Simulation summary

Compound & System & Method & Remark & Ga-69 isotropic HFCC [MHz] & ⁶⁹Ga principal HFCC (smallest in magnitude) [MHz] & Gallium-69 principal hyperfine parameter A of intermediate magnitude [MHz] & ⁶⁹Ga HFC tensor principal value of greatest magnitude [MHz] \\
\hline
a-InGaZnO4 at a low density of 5.24 g/cm³ & Ga atom (neighbours O at 1.80, 1.85, 1.88 and 1.97 Å; nearest metal Zn at 2.94 Å; 4.08 Å from the defect) at an O vacancy (charge +1; the missing O was bonded to 2 In, 1 Ga and 1 Zn; nearest metals Ga at 1.8 Å, Zn at 2.3 Å, In at 2.4 Å, In at 3.1 Å and Ga at 3.7 Å) & r2SCAN & not checked against measurements; a learned potential made the glass; this method's Ga and In couplings were 30 to 70% too small in two measured radicals; the isotropic part lacks core polarization; this form is never the stable one in HSE06 & 89.0 & 84.0 & 85.0 & 98.0 \\
amorphous Ga-Zn mixed oxide with a molar Ga-to-Zn ratio of 5:1 & Ga atom (neighbours O at 1.82, 1.83, 1.86 and 1.89 Å; nearest metal Ga at 2.90 Å; 4.24 Å from the defect) at an O vacancy holding one H (charge 0; as H on metal; the missing O was bonded to 2 Ga and 1 Zn; nearest metals Ga at 1.7 Å, Ga at 1.8 Å, Zn at 2.4 Å, Ga at 2.9 Å and Ga at 3.1 Å) & LAK on r2SCAN geometries & not checked against measurements; a learned potential made the glass; the isotropic part lacks core polarization; this form is never the stable one in HSE06 & 20.8 & 18.7 & 19.2 & 24.5 \\